Q: What does GGA-PBE give for lithium barium samarium selenide (LiBaSmSe3) [Cmcm, orthorhombic]?
A: The density is 5.31 g/cm³ and the energy relative to the most stable decomposition products is -19 meV/atom.

Q: What does r²SCAN give for palladium germanide (Pd3Ge) [Cmcm, orthorhombic]?
A: The density is 10.65 g/cm³, the energy relative to the most stable decomposition products is 22 meV/atom, the atomization energy per atom is 4.46 eV per atom and the DOS at EF is 0.36 per eV per atom.

Q: What does GGA-PBE give for LiBC [F-43m]?
A: The density is 2.61 g/cm³, the energy relative to the most stable decomposition products is 595 meV/atom and the atomization energy per atom is 5.03 eV per atom.

Q: What does r²SCAN give for LaInO3 (lanthanum indate) [Cmcm, orthorhombic]?
A: The density is 7.26 g/cm³, the energy relative to the most stable decomposition products is 70 meV/atom and the atomization energy per atom is 5.70 eV per atom.

When LaCoO3 (R-3c) is measured, the density is 7280 kg/m³ (298 K, from lattice constants).
Q: What does r2SCAN+U give for rhombohedral perovskite lanthanum cobaltite?
A: The density is 7.32 g/cm³ and the energy relative to the most stable decomposition products is -28 meV/atom.

Q: What does r²SCAN give for Rb2PtSbAs [Pnma, orthorhombic]?
A: The density is 5.11 g/cm³, the energy relative to the most stable decomposition products is 7 meV/atom and the atomization energy per atom is 3.12 eV per atom.

Q: What does r²SCAN give for hafnium manganese germanide (HfMn6Ge6) [Immm, orthorhombic]?
A: The density is 8.53 g/cm³, the energy relative to the most stable decomposition products is 26 meV/atom, the atomization energy per atom is 4.01 eV per atom and the DOS at EF is 0.36 per eV per atom.

Q: What does r²SCAN give for lanthanum platinum boride (LaPt2B2) [Fddd, orthorhombic]?
A: The density is 11.40 g/cm³, the energy relative to the most stable decomposition products is 175 meV/atom, the atomization energy per atom is 6.25 eV per atom and the DOS at EF is 0.43 per eV per atom.